When Ge on Ga's site with added H near the interface of Al2O3 on cation-terminated In0.5Ga0.5As(001) (3.6 Å below interface 1 on the In0.5Ga0.5As side, top Al2O3/cation-terminated In0.5Ga0.5As(001) interface) is calculated with HISS (remark: one site in one model; the passivant doesn't stay bonded at the defect; includes a wider rearrangement of the stack; the same calculation in HSE06 missed its lab check), the transition level above valence band of In0.5Ga0.5As (+2/0) is 0.73 eV.